formula; space group; system; theory; remark; result
elemental selenium; Pm-3m; -; PET-OMAD-S (machine-learned potential); doubtful: it includes the strain energy of another functional's geometry; relative energy E_rel (reference: P3121 structure) 92.82 meV per atom
Y4PdGe8; Pmm2; at 5 GPa; DFT-PBEsol; -; density of states within about 0.4 eV of the Fermi energy 0.364 states/eV per atom
ordered Sc0.6In0.2Al0.2N; R3m; -; DFT-PBE; -; compression modulus 198 GPa
ordered CdSe0.5Te0.5; R3m; +2% (0001) biaxial strain, out-of-plane dimension fixed; DFT-PBE; -; softest optical mode frequency at q = 0 (negative if unstable) 33.28 cm⁻¹